Computed values

α-cristobalite SiO2(101) surface with 4.9 single silanol groups per nm², Hf atom (in C6H17HfN2O2; bonded to 2 N and 2 O, and to 2 O of the surface) of the adsorbed product of the step O-Hf(NEtMe)3* + H2O2 → O-Hf(NEtMe)2(OOH)* + HNEtMe (earlier: Hf(NEtMe)4 binds at O-H and loses NEtMe as HNEtMe), θ = 0.61 nm⁻²
functional: r2SCAN ΔSCF on r2SCAN+rVV10 geometries
remark: not checked against measurements; the product may have lower forms; less sure for a transition metal in a compound
core-level Hf 4f7/2 binding-energy shift (relative to Hf bonded to 4 N in gaseous Hf(NEtMe)4): 1.08 eV
initial-state part of the Hf 4f7/2 shift (relative to Hf bonded to 4 N in gaseous Hf(NEtMe)4): 1.33 eV
final-state (screening) part of the Hf 4f7/2 shift (relative to Hf bonded to 4 N in gaseous Hf(NEtMe)4): -0.25 eV

MoO2Cl2 [Cc]
functional: RPBE//rev-vdW-DF2
remark: not checked against measurements; has imaginary modes
harmonic free energy of formation at 200 °C (from solid Mo and O2 gas at 1 bar and Cl2 gas at 1 bar): -1.056 eV/atom
harmonic free energy of formation at 300 °C (from solid Mo and O2 gas at 1 bar and Cl2 gas at 1 bar): -0.991 eV/atom
harmonic free energy of formation at 400 °C (from solid Mo and O2 gas at 1 bar and Cl2 gas at 1 bar): -0.928 eV/atom